Task: estimate the HSE06 result for B on Si's site with added H near the interface of SiO2 on Si0.75Ge0.25(001) strained to Si (3.5 Å from interface 1 on the Si₀.₇₅Ge₀.₂₅ side) (remark: one site in one model; shallow levels aren't counted).
Answer: stable charge state across the Si₀.₇₅Ge₀.₂₅ band gap 0.00 e